Computed values

| Crystal | Space group | Method | Average volume per atom [Å^3/atom] |
|---|---|---|---|
| Mg2PbSiAs4 | I-4 | r2SCAN+rVV10 | 25.9 |